Formula; Symmetry; Case; Functional; Remark; Result
amorphous Ga-Zn oxide (Ga:Zn = 1:2); -; "O atom (bonded to 1 Ga and 2 Zn; 3.89 Å from the defect) at an O vacancy holding two H (charge +2; as one H on metal and a hydroxyl; the missing O was bonded to 1 Ga and 3 Zn; nearest metals Ga at 1.7 Å, Zn at 2.1 Å, Zn at 2.3 Å, Zn at 2.9 Å and Ga at 3.4 Å)"; r2SCAN; "such values missed their lab check; a learned potential made the glass"; "C_Q(¹⁷O) 4.19 MHz; asymmetry parameter η of the electric field gradient tensor 0.89"
dissociation of SiH₂I₂* into SiHI₂* and H* on the Si-terminated TaSi₂(10-12) surface precovered with 11.8 Si atoms/nm²; -; A = 1.53 nm²; optB88-vdW//rev-vdW-DF2; "the same calculation in rev-vdW-DF2 missed its lab check on clean surfaces' barriers; it binds differently on the clean surface; the clean surface's value is doubtful"; ΔETS relative to the clean surface (gas-phase reference for both) 0.69 eV
bare AlN(10-10); -; ordered monolayer of the phosphonic acid C18H39O3P (R-PO(OH)2 → RPO3H* + H*, R = octadecyl, H* on a surface anion), 2.59 molecules per nm², 2 per cell; rev-vdW-DF2; "not checked against measurements; protons moved, so the layer isn't quite the equation's product"; "SAM formation energy per molecule vs the unfunctionalized surface and gas-phase precursor (negative if exothermic) -7.80 eV; energy change per unit area on reaction of the gas with the uncoated surface (negative if energy is released) -20.2 eV/nm²"
thermal ALD of Ru on Ru(10-11) using RuCp2/O₂/H₂ cycles; -; doses: 10 Pa for 2 s then 100 Pa for 10 s then 100 Pa for 10 s, with 5 s purges; a mean-field microkinetic model on r²SCAN+rVV10//rev-vdW-DF2 (worse than guessing on published processes); "this model missed its lab check; the model has no sink for the precursor's carbon, so any that stays limits growth; self-limited growth"; "net growth per cycle (GPC) of Ru at 200 °C 0.85 atoms/nm²; net growth per cycle (GPC) of Ru at 400 °C 1.8 atoms/nm²"
freestanding Hf₀.₅Zr₀.₅O₂ membrane with (111) faces and 10 cation layers, derived from the polar oIII polymorph (Pca2_1); -; polarization along the c axis, alternating Hf/Zr layers, bare surfaces; r²SCAN+rVV10; "not checked against measurements; the k-mesh can miss a band edge"; "bulk-based EA of the positively polarized surface 0.78 eV; electron affinity χ of the negatively poled surface, referenced to the bulk conduction band minimum 4.73 eV"
additional Ag atom in porous low-k organosilicate (SiCOH) containing two CH3 groups for every three Si; -; q = -1, midgap Fermi level, mean over the most stable site in each supercell; PBEsol on r²SCAN geometries; "not checked against measurements; the glass is a bond-switching model"; "E_sol (ref. bulk Ag) 3.99 eV; E_sol vs. isolated Ag atom 0.90 eV"
product complex of the gas-phase abstraction Ti(CH3CH(CH3)O)4 + OH → Ti(CH3CH(CH3)O)3(CH3C(CH3)O) + H2O; -; in the doublet electronic state; r²SCAN-D4//ωB97X-D3(BJ); not checked against measurements; ΔH_298 with respect to the isolated reactants -160.4 kJ/mol
Ta; Im-3m, cubic; Br randomly substituted for Ta, 6.0 for every 100 atomic sites of the perfect crystal; r²SCAN on PBEsol geometries; -; Fermi-level DOS per atom 1.0 states/(eV atom)
acetic-acid-assisted wet-etch step in which water cleaves the Si-O bond of Si(OSiH₃)₃-OH, a cluster representing SiO₂; -; extra explicit waters: 3, etchant: 1 M, mechanism: associative; LC-ωPBE-D3(BJ)/SMD//B3LYP-D4; this method missed its lab check; "overall free-energy barrier ΔG‡ (25 °C, largest climb from the reactants or any earlier minimum) 67.1 kJ/mol; log10 k (Eyring, per bond, k in s⁻¹, 25 °C, 1 M etchant) 1.0"
defective BaZrO₃ in the perovskite structure with 1 Ba vacancy and 2 Zr-site Nb per 8 f.u.; -; lowest-energy arrangement found, stress-free, space group R-3m, pseudocubic axes with a ≤ b ≤ c, single domain at 0 K, clamped strain; LDA; the same calculation in r2SCAN+rVV10 missed its lab check; "lowest principal static k-value 66.4; intermediate principal value of the static permittivity tensor 66.4; highest principal value of the static permittivity tensor 90.2"
antipolar Pbca phase of HfO₂ with Gd substituted on 6.25% of the cation sites and 1.56% of the O sites vacant for charge compensation; -; lattice-matched to the polar phase's (001) plane under +2% biaxial strain, own minimum-energy orientation, cation disorder from a single Hf₃₀Gd₂O₆₃ SQS; r²SCAN+rVV10; not checked against measurements; relative energy with respect to the ferroelectric Pca2_1 film -24.4 meV per formula unit
amorphous In-Ga-Zn oxide (In:Ga:Zn = 2:1:3); -; "Zn atom (neighbours O at 1.90, 1.93, 1.95 and 1.98 Å; nearest metal Zn at 2.87 Å), defect-free, quenched sample 7"; r²SCAN ΔSCF; "not checked against measurements; a learned potential made the glass"; ΔBE(Zn 2p) relative to the Zn mean in the defect-free film -0.01 eV